r²SCAN+rVV10 predicts that Er(OH)Se in #62 has a formation energy of -2.2 eV per atom.
DFT-r2SCAN gives Li2MoTe3 in #36 a formation energy of -0.7 eV per atom.
DFT-r2SCAN predicts that Ac2Fe3Si4 in #63 has a formation energy of -0.4 eV per atom.
DFT-r2SCAN gives CuW2O6 in P-1 a formation energy of -2.0 eV per atom.